Simulation summary

AlBO4Zn [I-4], biaxial ε∥ = -1.6%, (001) plane by DFT-PBEsol => E(ε) − E(0) 2.924 meV atom⁻¹, average in-plane normal stress (+ tensile, − compressive) -2.879 GPa
Br2CsI4In2Y [P1], under uniaxial strain of -1% in the [001] direction by DFT (LDA) => E(ε) − E(0) 0.166 meV atom⁻¹, uniaxial stress σ (positive in tension) -0.054 GPa
InNaSe2 [P-3m1], biaxial ε∥ = -2%, (0001) plane by DFT (LDA) => E(ε) − E(0) 7.466 meV atom⁻¹, average in-plane normal stress (+ tensile, − compressive) -2.536 GPa
AgCl3Na2 [Immm], biaxial ε∥ = +2%, (001) plane by PBEsol+D3(BJ) => E(ε) − E(0) 2.606 meV atom⁻¹, average in-plane normal stress (+ tensile, − compressive) 1.118 GPa